DFT-r2SCAN run on orthorhombic CsK5Ru2O9 (#62) finished: O 2p electron count per atom (filled states) = 4.9, O 2p-band center vs. VBM (occupied states) = -3.41 eV